Calculated properties

- am-InGaZnO$_4$, In atom (neighbours O at 2.09, 2.14 and 2.17 Å; H at 2.25 Å; nearest metal Zn at 2.79 Å; 1.63 Å from the defect) with the most spin in its sphere at an O vacancy holding one H (charge 0; as H on metal; the missing O was bonded to 1 In and 3 Zn; nearest metals In at 1.6 Å, Zn at 2.2 Å, Zn at 2.3 Å, Zn at 3.0 Å and In at 3.2 Å): r2SCAN (remark: not checked against measurements; a learned potential made the glass; it may ionize in a larger cell; this method's Ga and In couplings were 30 to 70% too small in two measured radicals; the isotropic part lacks core polarization; this form is never the stable one in HSE06) ¹¹⁵In isotropic hyperfine coupling constant 4147 MHz, A$_{min}$(¹¹⁵In) (hyperfine principal value of smallest magnitude) 4079 MHz, principal value of A(¹¹⁵In) with the second-largest magnitude 4085 MHz, principal ¹¹⁵In hyperfine coupling constant of greatest magnitude 4278 MHz